First-principles data

formula  space group  system  functional  volume [Å³ per atom]
CsLiCdS2  I-4m2  -  MACE-MPA-0+D3(BJ) (machine-learned potential)  25.2
BaSrCa2Sb2O  I4mm  under biaxial strain of -3.6% in the (001) plane  PBEsol  27.0